Crystal  Symmetry  System  Functional  Remark  Result
the gas-phase dissociative ionization e⁻ + As(tBu)Cl2 → AsCl2⁺ + tBu + 2 e⁻  -  -  ωB97M-V//ωB97X-D3(BJ)  not checked against measurements  0 K thermochemical limit for the reaction 11.08 eV
non-crystalline TiO2 with 4.1 surface OH groups per square nanometer  -  reaction O-H* + MoO2Cl2 → O-MoO2Cl* + HCl, surface cell area 1.46 nm²  r²SCAN+rVV10  one patch of a glass that a learned potential made  d_TS(H–Cl) of the bond formed in the reaction 1.45 angstrom; d_TS(Mo–O) of the bond formed in the reaction 2.04 angstrom; d_TS(O–H) of the bond cleaved in the reaction 1.35 angstrom; d_TS(Mo–Cl) of the bond cleaved in the reaction 3.34 angstrom; lower limit on the imaginary-mode wavenumber at the TS 444 1/cm; zero-point energy of the transition state less that of the separated reactants -0.09 eV
breaking of the Ge-Si bond in a cluster model of SiGe, Ge(OH)2F-SiH3, on reaction with F⁻ in the aqueous phase  -  associative pathway, 3 additional explicit waters, etchant concentration 1 mol/L  ωB97M-V/SMD//B3LYP-D4  this method missed its lab check; in ωB97M-V/SMD it lies below a neighboring minimum, so is no barrier from that side  activation free energy from the separated reactants to the first transition state (Ge–F bond formation) at 25 °C 9.0 kJ mol⁻¹; Gibbs free energy of TS3 (H transfer) relative to the separated reactants at 25 °C 148.7 kJ mol⁻¹
a-WO3 surface (4.1 OH nm⁻²) representing the native oxide of tungsten  -  reaction BuPO3H2 → O2P(OH)Bu* + H* (by O-H scission; BuPO3H2 = butylphosphonic acid), cell footprint 1.46 nm², gas pressure set to 10 Pa  transition-state theory on HSE06-D3(BJ)//r²SCAN+rVV10  r2SCAN+rVV10 missed its lab check on sticking probabilities; a lower path may exist; one patch of a glass that a learned potential made; the product can fall back, so it assumes a further step that takes 1 s; the product is barely a minimum; with estimated vibrations  log10(r_net / s⁻¹) per site at 150 °C, competing reactions neglected -5.7; log10(r_net / s⁻¹) per site at 250 °C, competing reactions neglected -5.1; log10(r_net / s⁻¹) per site at 350 °C, competing reactions neglected -6.8; log10(r_net / s⁻¹) per site at 450 °C, competing reactions neglected -8.2
gaseous BEt3  -  name: triethylborane  PBE0-D3(BJ)//ωB97X-D3(BJ)  -  IE_v 9.70 eV; first adiabatic ionization energy 8.90 eV
AlH2Cl(ads) → AlH2(ads) + Cl(ads) on the Cu(111) surface  -  -  rev-vdW-DF2  this method puts whole depositions too far uphill  ΔE of reaction with adsorbates at infinite separation 0.44 eV
Al(C2H5)2Cl* → Al(C2H5)2* + Cl* on Al/Co-terminated CoAl(110)  -  -  harmonic transition-state theory on rev-vdW-DF2  this method missed its lab check on barriers  base-10 logarithm of the forward reaction rate constant in s⁻¹ at 200 °C 12.4; base-10 logarithm of the forward reaction rate constant in s⁻¹ at 300 °C 12.5; base-10 logarithm of the forward reaction rate constant in s⁻¹ at 400 °C 12.5; log10 of the reverse rate coefficient in s⁻¹ per surface site at 300 °C, for unit coverages of the reacting species 10.3; log10 of the reaction probability per incident gas molecule at 300 °C 0.0
In-Ga-O in the amorphous phase (In:Ga at. ratio 1:2)  -  Ga atom (neighbours O at 1.85, 1.90, 1.99 and 2.03 Å; nearest metal Ga at 2.73 Å; 1.8 Å from the defect) at an O vacancy (charge +1; the missing O was bonded to 3 Ga; nearest metals Ga at 1.8 Å, Ga at 2.0 Å, Ga at 2.2 Å, In at 3.3 Å and Ga at 3.4 Å)  r2SCAN  not checked against measurements; a learned potential made the glass; this method's Ga and In couplings were 30 to 70% too small in two measured radicals; the isotropic part lacks core polarization; this form is never the stable one in HSE06  A_iso(⁶⁹Ga) 851 MHz; principal hyperfine parameter A_ii(⁶⁹Ga), smallest by absolute value 811 MHz; ⁶⁹Ga hyperfine coupling A_yy (intermediate-magnitude principal value) 813 MHz; gallium-69 principal hyperfine parameter A of largest magnitude 929 MHz
amorphous InGaZnO4  -  Ga atom (bonded to 4 O; 3.11 Å from the defect) at an O vacancy (charge +2; the missing O was bonded to 2 In and 1 Zn; nearest metals Zn at 2.1 Å, In at 2.2 Å, In at 2.4 Å, Ga at 3.1 Å and Ga at 3.4 Å)  LAK on r²SCAN geometries  such values missed their lab check; a learned potential made the glass  ⁷¹Ga C_Q -12.7 MHz
gas-phase reaction Si2Cl6 + H2O → Si(SiCl3)Cl2(OH) + HCl  -  -  r²SCAN-D4//PBE0-D3(BJ)  not checked against measurements; the barrier from the reactants' complex may be much higher  enthalpy of activation at 298 K (one step, relative to separated reactants) 54.3 kJ mol⁻¹
gas-phase reaction CaEt2 → CaHEt + C2H4  -  -  ωB97M-V//PBE0-D3(BJ)  not checked against measurements  enthalpy of reaction at 298 K 84.3 kJ mol⁻¹; ΔG (298 K, 1 bar) 42 kJ mol⁻¹; ΔG (500 K, 1 bar) 10 kJ mol⁻¹; ΔG (700 K, 1 bar) -22 kJ mol⁻¹
gaseous RuCl2(NH2)⁺  -  triplet, cation of: amidodichlororuthenium  r²SCAN-D4//ωB97X-D3(BJ)  the singlet is spin-contaminated, so the true gap is probably about twice this  singlet energy relative to the triplet (without ZPE) 0.20 eV
lanthanum-doped Al0.75Sc0.25N, hexagonal BN-like polymorph with planarity enforced, 16.7% cation-site doping  -  lattice-matched in plane to wurtzite (0001), biaxially strained by -2%, one SQS supercell (Al28Sc12La8N48)  r²SCAN+rVV10  -  mean net Bader charge of Al 2.47 e; mean net Bader charge of La 1.81 e; mean net Bader charge of Sc 1.86 e; mean net Bader charge of N -2.21 e
substrate-free HfO2 film with a thickness of 8 cation layers, cut parallel to the (101) plane of the polar Pca21 crystal  -  polar c axis, coverage of 3 NH3 per 36 Å² on each face  r²SCAN+rVV10  not checked against measurements; it may have no barrier to the lower form; only metastable  layer-averaged bond length for cation layer 7 (layer 1 at the positive polar face) 2.116 angstrom; layer-averaged bond length for cation layer 8 (layer 1 at the positive polar face) 2.116 angstrom
interstitial H near the interface of amorphous HfO2 on amorphous Al2O3  -  1.4 Å into the amorphous Al2O3 from interface 2, bonded to 1 O at charge +1, bonded to 2 Hf at charge -1  HSE06  one site in one model; a metastable level; the H stays a proton, with its electrons on the stack's own atoms; this method missed its lab check  trap energy E_T − E_V for the +1/0 transition, with respect to the a-HfO2 valence band 4.58 eV; E_CBM(a-HfO2) − ε(+1/0) 0.97 eV; trap energy E_T − E_V for the +1/0 transition, with respect to the a-Al2O3 valence band 4.39 eV; E_CBM(a-Al2O3) − ε(+1/0) 1.04 eV
polar orthorhombic (Pca21) ZrO2 with Gd on 6.25% of the cation sites and compensating vacancies on 1.56% of the O sites  -  clamped to the polar phase's (111) plane at +1% biaxial strain, in its own lowest orientation, one quasi-random Zr30Gd2O63 cell  r²SCAN+rVV10  -  V per cation 34.82 Å³; average in-plane normal stress, (σ_1 + σ_2)/2, tension positive 3.7 GPa
gas-phase reaction NH3 + cyclo[OSiH2OSiH2] → NH2SiH2OSiH2OH  -  second reactant: a molecular model of a siloxane ring of two Si; surface modeled: silica  transition-state theory with Eckart tunneling on PBE0-D3(BJ)//ωB97X-D3(BJ)  not checked against measurements  base-10 logarithm of the limiting high-pressure rate constant k_∞ in cm³ molecule⁻¹ s⁻¹ at 100 °C -17.8; base-10 logarithm of the limiting high-pressure rate constant k_∞ in cm³ molecule⁻¹ s⁻¹ at 200 °C -16.7; base-10 logarithm of the limiting high-pressure rate constant k_∞ in cm³ molecule⁻¹ s⁻¹ at 300 °C -16.0; base-10 logarithm of the limiting high-pressure rate constant k_∞ in cm³ molecule⁻¹ s⁻¹ at 400 °C -15.5
dissociation of adsorbed RuO3 into adsorbed RuO2 and O on C-precovered Ru(0001) (3.9 C atoms per nm²)  -  supercell area of 1.02 nm²  optB88-vdW//rev-vdW-DF2  the same calculation in rev-vdW-DF2 missed its lab check on clean surfaces' barriers; the search may have missed a lower arrangement of the layer; any barrier to entering the layer is left out  transition-state energy referenced to the vapor-phase reactant -3.75 eV
wurtzite AlN with Sb on 16.7% of the cation sites  -  stress-free, one quasi-random Al40Sb8N48 cell  PBEsol  the gap is narrow, which makes responses unsure  basal-plane static dielectric constant at fixed strain 16.76; κ_33 (static, fixed strain) 21.01
amorphous In-Ga-Zn oxide (In:Ga:Zn = 1:2:1)  -  O atom (bonded to 3 Ga and 1 Zn; 3.90 Å from the defect) at interstitial H (charge -1; as a hydroxyl; nearest metals Zn at 2.3 Å, Ga at 2.4 Å, Zn at 2.9 Å, In at 2.9 Å and Ga at 3.0 Å)  r2SCAN  not checked against measurements; a learned potential made the glass; metals trap two of the electrons, and in HSE06 such forms are almost never as stable as charge +1; includes a lasting rearrangement of the glass; without the cell's charged background, about 0.2 eV higher per unit of positive charge; with the core hole its sign may differ  initial-state chemical shift of the O 1s binding energy from its mean in the defect-free film -0.51 eV; initial-state O 1s core-level binding energy shift relative to the same atom in the defect-free structure 0.04 eV
alpha-quartz SiO2  P3221  interstitial H, charge +1  r2SCAN  such values missed their lab check; the frozen core may make Si's shifts 10 to 20% too large  mean initial-state Si 2p binding energy shift of 2 atoms at 2.3 Å from the defect centre, relative to the pristine crystal 1.73 eV; mean initial-state Si 2p binding energy shift of 2 atoms at 2.9 Å from the defect centre, relative to the pristine crystal 0.94 eV
RhH(PF3)4* → Rh(PF3)4* + H* on Al/Rh-terminated RhAl(110)  -  -  r²SCAN+rVV10//rev-vdW-DF2  this method puts whole depositions too far uphill  ΔE of reaction with adsorbates at infinite separation -1.75 eV
In-Zn-O in the amorphous phase (In:Zn at. ratio 1:5)  -  Zn atom (bonded to 4 O; 2.58 Å from the defect) at interstitial H (charge +1; as a hydroxyl; nearest metals Zn at 2.5 Å, Zn at 2.5 Å, Zn at 2.6 Å, Zn at 2.7 Å and Zn at 2.8 Å)  r2SCAN  not checked against measurements; a learned potential made the glass; includes a lasting rearrangement of the glass; without the cell's charged background, about 0.2 eV higher per unit of positive charge; with the core hole its sign may differ  initial-state chemical shift of the Zn 1s binding energy from its mean in the defect-free film -0.03 eV; initial-state Zn 1s core-level binding energy shift relative to the same atom in the defect-free structure 0.08 eV
amorphous Si3N4 with 4.3 NH2 and 4.3 NH per nm²  -  reaction N-H* + Mo(NtBu)2(NMe2)2 → N-Mo(NtBu)2(NMe2)* + HNMe2 (Mo(NtBu)2(NMe2)2 = bis(tert-butylimido)bis(dimethylamido)molybdenum) at a full inhibitor layer of acetylacetone (enol) (bound by Hacac + NH2* → C5H7O2* + NH3; 3.4 per nm²), less one molecule per cell,, 1.16 nm² cell, gas at 10 Pa  transition-state theory on r²SCAN+rVV10  not checked against measurements; crowded by its periodic images; from a constrained structure, not a true saddle; its edge-sharing tetrahedra may be unusually reactive; one patch of a glass that a learned potential made; the slab has a lower form; with estimated vibrations  Arrhenius activation energy referenced to the adsorbed state at 250 °C 3.18 eV; log10 of the prefactor of the reaction from the adsorbed state in s⁻¹ at 250 °C 10.7; log10 of the forward rate constant from the adsorbed state (s⁻¹) at 250 °C -20.0